Formula  Symmetry  Case  Functional  Remark  Defect formation energy [eV]
In4Ga2PAs5  No. 25  neutral indium monovacancy (site 1 of 4), 24-atom cell, from the pure elements  r2SCAN  doubtful: it includes the strain energy of another functional's geometry  3.88